According to RPBE//r²SCAN+rVV10, the reaction La* + 3 F* + 2 NMe3(g) → La vacancy + LaF3(NMe3)2(g) at a top La atom (originally bonded to 9 F) on (0001) facet of LaF3 (A = 1.33 nm² per surface cell) (remark: not checked against measurements) has an overall reaction energy per atom removed of 1.85 eV.